Calculated properties

With rev-vdW-DF2//r2SCAN+rVV10, we obtain for the reaction HfCl3* + F* + HCl(g) → HfCl4* + HF(g) at a top Hf atom (originally bonded to 6 F; already out on the surface, 6.3 Å from its lattice site) on F-terminated m-HfO2(-111) (18.3 F nm⁻²) (on a reconstructed surface, cell area 1.31 nm²) (remark: not checked against measurements; a state may be metastable; includes a rearrangement of the surface; the surface has many rebuilt forms, and lower ones may exist; the surface is metastable, as it has a lower form) a reaction energy of the ligand's uptake of 0.58 eV.
With r2SCAN+rVV10, we obtain for the reaction Al(CH3CN)* + CH3CN(g) → Al(CH3CN)2* at the added Al atom (originally bonded to 5 F) on α-AlF3(01-12) with an added AlF3 monomer (1.92 nm² supercell) (remark: not checked against measurements; a state may be metastable) a reaction energy of the ligand's uptake of -1.70 eV.
With ωB97M-V//r2SCAN+rVV10, we obtain for the reaction HfH3* + F* + H2(g) → HfH4* + HF(g) at the added Hf atom (originally bonded to 6 F) on HfF4(100) with one added HfF4 unit (1.52 nm² supercell) (remark: not checked against measurements) a reaction energy of the ligand's uptake of 1.46 eV.
With HSE06-D3(BJ)//r2SCAN+rVV10, we obtain for the reaction Sn* + NMe3(g) → Sn(NMe3)* at a top Sn atom (originally bonded to 6 F) on SnF4 (001) (1.65 nm² supercell) (remark: not checked against measurements) a reaction energy of the ligand's uptake of -1.60 eV.
Calculations on the reaction Sn(dmae)* + Hdmae(g) → Sn(dmae)2* + H* (on O) (dmae = 2-dimethylaminoethoxide) at a top Sn atom (originally bonded to 5 O) on pristine rutile SnO2(110) (1.29 nm² supercell) with rev-vdW-DF2//r2SCAN+rVV10 (remark: not checked against measurements; a state may be metastable; crowded by its periodic images; sensitive to the slab's thickness) yield a reaction energy of the ligand's uptake of -0.10 eV.